Calculated properties

Crystal & Space group & Method & Remark & ΔE$_{f}$ [eV/atom] \\
\hline
SbNbF8 & C2/m & DFT (LDA) & doubtful: it includes the strain energy of another functional's geometry & -2.73 \\
Fe$_{2}$AuNi & P2/m, no. 10 & DFT (PBE) & - & 0.15 \\
Ag$_{3}$Ga$_{3}$Sn$_{2}$ & Pmm2, no. 25 & DFT (PBE) & - & 0.04 \\
Hg2AsCl & R3m & SCAN & doubtful: it includes the strain energy of another functional's geometry & -0.20 \\
RbSrLaMoO$_{6}$ & F$\bar{4}$3m, no. 216 & DFT (PBEsol) & - & -2.66 \\
InGaS2 & P3m1 & MACE-MPA-0+D3(BJ) (machine-learned potential) & - & -0.64 \\
Tl2ZnZrS4 & C2/m & MACE-MPA-0 (machine-learned potential) & - & -0.86 \\
BaAg$_{2}$ZrTe$_{4}$ & Cmm2, no. 35 & DFT (PBE) & - & -0.75 \\